LAK on r2SCAN geometries run on underdense amorphous InGaZnO4 of density 5.53 g/cm³, O atom (bonded to 2 In and 2 Zn at 1.97 to 2.21 Å), non-defective cell, melt-quench realization 3 (remark: such values missed their lab check; a learned potential made the glass) finished: quadrupole coupling C_Q of ¹⁷O = -1.05 MHz